crystal	symmetry	method	enthalpy of formation [eV atom⁻¹]	expt.
cubic perovskite SrLiF3	-	r²SCAN0	-3.85	-
Ta10Mo2Ni3	Cmmm	r2SCAN meta-GGA	-0.07	-
ZnRh6CrC	F-43m	DFT (PBE)	-0.09	-
CaB2C6	P6/mmm	r2SCAN meta-GGA	-0.22	-
CdRbAs	Pnma	r²SCAN+rVV10	-0.50	-
Hg3S2	P-1	HSE06+D3	-0.17	-
AlLi2NaF6	Pna2_1	PBE0	-3.33	-
Y3Bi5Se12	Pm	r2SCAN meta-GGA	-1.07	-
CrNaKO4	Imma	r²SCAN+U	-1.94	-
ordered Sn0.25Ge0.25Si0.5S2	P-4	r²SCAN+rVV10	-0.58	-
Be3Os	I4/mmm	r2SCAN meta-GGA	-0.33	-
Fe2KN2	I4/mmm	r2SCAN meta-GGA	-0.08	-
CdLi2SiS4	Pc	HSEsol	-1.10	-
potassium hexafluorobromate (KBrF6)	F-43m	PBE0	-1.40	-
zinc-blende iron arsenide	F-43m	r2SCAN meta-GGA	0.21	FeAs (westerveldite, Pnma): formation enthalpy = -43.51 kJ/mol (298.15 K)
CuSmP2	I4/mmm	r2SCAN meta-GGA	-0.97	-
SnRh6CrC	F-43m	DFT (PBE)	-0.12	-
Ga2Be15Nb2	R-3m	r2SCAN meta-GGA	-0.13	-
NbLiCs2S4	P-1	HSEsol	-1.38	-
ScHo3O6	R-3	DFT (PBE)	-3.59	-
WFeCl5	C2/m	r²SCAN+U	-1.11	-
ZrPuN2	I4_1/amd	r2SCAN meta-GGA	-1.76	-
TiCoLi2O4	P2/m	r²SCAN+U	-2.43	-
LaPt3	Pm-3m	DFT (PBE)	-0.82	-